According to hybrid DFT (HSE06), AlSeCl (C2/m) has a calculated band gap of 4.22 eV.